wurtzite AlN in P63mc, P on Al's site, net spin 1 μB at charge +1 and 0 μB at charge 0, in a metastable form at charge +1 by HSE06 (remark: one charge is never the lowest (negative U)) -> charge-state transition level (+1/0) referenced to the VBM 3.16 eV, charge-state transition level (+1/0) under the CBM 2.43 eV
single Cu adatom on the Al_0.75Pd_0.25 top layer of Al(111) by r²SCAN+rVV10 (remark: not checked against measurements; the adatom is metastable, as it's lower once it enters or rearranges the surface; a lower route may have been missed; the adatom is partly embedded, or the surface buckles under it; probably depends on the cell's size; the added element's arrangement is assumed) -> exchange-mechanism migration barrier of the adatom at the surface 0.370 eV
Rh in place of one Si atom in the top plane of the Si-terminated MnP-type RhSi(011) surface, axes b < a < c by r²SCAN+rVV10 on rescaled rev-vdW-DF2 geometries (remark: the same calculation in rev-vdW-DF2 missed its lab check on pure metals) -> substitution energy of Rh for Si relative to bulk Rh and bulk Si 2.58 eV, segregation energy ΔE_seg referenced to a like site 4.2 Å beneath the surface (negative values favour this site) -0.96 eV
N_O in amorphous In-Ga-Zn-O (In:Ga:Zn = 2:2:1), at an O position whose bonds measured 1.85 and 1.86 Å to Ga and 2.25 Å to In before the defect was introduced by HSE06 (remark: a learned potential made the glass; not checked against measurements, and a related check on crystals missed; one site in one model; includes a lasting rearrangement of the glass) -> charge-state transition level (+1/-1) referenced to the VBM 1.88 eV
bare Ta(110), C atom (in C2H4; bonded to H and C, and to 3 Ta of the surface) of reacted GaEt3 (split into C2H5Ga (on Ta), C2H5 (on Ta), C2H4 (on Ta) and H (on Ta)), coverage 0.81 per nm² by r²SCAN on r²SCAN+rVV10 geometries (remark: other products may be lower) -> ground-state q_Bader(C) -0.92 e, Bader charge on core-ionised C, counting the hole's positive charge -1.37 e, ΔN_Bader of the adsorbate (core-hole state minus ground state, overestimates charge transfer) 0.85
bare Ru(0001), N atom (bonded to 2 C and Zr, and to Ru of the surface; one of 3 alike) of intact adsorbed Zr(NEtMe)4, coverage 0.63 per nm² by r²SCAN on r²SCAN+rVV10 geometries -> ground-state q_Bader(N) -1.22 e, Bader charge on core-ionised N, counting the hole's positive charge -1.19 e, ΔN_Bader of the adsorbate (core-hole state minus ground state, overestimates charge transfer) 0.65
wurtzite GaN in P63mc, As on N's site next to Fe on Ga's site, charge -1, spin 2, about C1 symmetry, nucleus: Ga with 4 N at 1.91 to 1.96 Å, 3.15 Å from the atom with the most spin, mean of 2 alike by HSE06 (remark: the isotropic part lacks core polarization) -> A_iso(⁶⁹Ga) 13.9 MHz, ⁶⁹Ga anisotropic hyperfine parameter b (A∥ = a + 2b) 0.85 MHz
amorphous Ga-Zn-O with Ga:Zn = 1:2, O atom (bonded to 2 Ga and 1 Zn at 1.86 to 2.01 Å), non-defective cell, melt-quench realization 7 by r²SCAN with semicore states (remark: such values missed their lab check; a learned potential made the glass) -> ¹⁷O C_Q 6.20 MHz